## AlGaV₂O₈ (space group Cm, no. 8)
r²SCAN-L results
remark: doubtful
hole mass (harmonic mean over directions): 2.836 m_e

## MgTlInCl₄ (space group Cm, no. 8)
r²SCAN+SOC results
remark: doubtful
hole mass (harmonic mean over directions): 2.413 m_e